Computed values

Within HSEsol, Mn4CuS8 (F-43m) (remark: not the ground state) is found to have a magnetic moment of 1.00 μB/atom. Within PBEsol, a (10-11) slab of Ti3In2 (thickness ≈ 8 Å, indexed as {411} in the underlying cubic cell, Tl substituted for the outermost In) is found to have a magnetic moment of 0.25 μB/atom. Fe2PtPd (P4/mmm) was studied in GAM, where its magnetic moment equals 1.73 μB/atom. Within PBEsol, the (11-20) Co4NiCu surface (P3m1) (4.9 Å slab) is found to have a magnetic moment of 1.28 μB/atom. the (11-20) Ru2CoNi surface (R-3m) (3.9 Å slab) was studied in HSE06, where its magnetic moment equals 1.59 μB/atom. the (0 1 0) NiV2O6 surface (Amm2) (10.7 Å slab) was studied in PBEsol+U, where its magnetic moment equals 0.22 μB/atom. Pt6Ni5Al (C2/m) was studied in HSE06, where its magnetic moment equals 0.61 μB/atom. Within SOGGA, Zn3Ru2OsF18 (P3) (remark: doubtful: the cell isn't fully relaxed) is found to have a magnetic moment of 0.25 μB/atom. Within PBEsol, the (0 1 0) Ru3CoNi2 surface (Cm) (3.9 Å slab) is found to have a magnetic moment of 0.44 μB/atom. Mg2LaPrPt2In6 (Pmm2) was studied in PBEsol+SOC, where its magnetic moment equals 0.20 μB/atom. Within PBEsol, a (11-20) slab of VTlF2 (film thickness ~10 Å, plane indexed on the ordered lattice, In replacing the outermost Tl atoms) is found to have a magnetic moment of 0.74 μB/atom. Within r2SCAN, a (110) slab of RuCo2Al (slab thickness of about 8 Å) is found to have a magnetic moment of 1.10 μB/atom. Within r2SCAN, K2TlFeO4 (I-4) (remark: not the ground state) is found to have a magnetic moment of 0.62 μB/atom. FeRuAg2O8 (I-4) was studied in r2SCAN, where its magnetic moment equals 0.15 μB/atom. Within HISS, the (110) surface of Fe2CoPtB2 (Fmm2) (5.5 Å film) (remark: doubtful: the run may have ended in a false, metastable or unconverged electronic or spin state) is found to have a magnetic moment of 1.24 μB/atom. Fe3Pt2Pd (P2/m) was studied in mTASK, where its magnetic moment equals 1.82 μB/atom.